DFT results

Task: estimate the PBEsol result for ZnLa2C2 (No. 139).
Answer: volume 19 Å³ per atom

Task: estimate the PBEsol result for SrRh2S6 (No. 162).
Answer: volume 19 Å³ per atom

Q: What does r²SCAN give for MgHgZnS3 (No. 44)?
A: The volume is 23 Å³ per atom.

Task: estimate the MACE-MPA-0 (machine-learned potential) result for Rh2Mg3 (P-3m1).
Answer: volume 18 Å³ per atom

Q: What does r²SCAN give for CeNiSi (No. 109)?
A: The volume is 19 Å³ per atom.

Task: estimate the rVV10 result for C12H10Cl2CdN2O4 (P-1).
Answer: volume 11 Å³ per atom

Q: What does r2SCAN+rVV10 give for TaW4Cr4 (No. 139)?
A: The volume is 14 Å³ per atom.

Q: What does HSE06 give for InGa3Al4As8 (C2) (at 1.5 GPa)?
A: The volume is 23 Å³ per atom.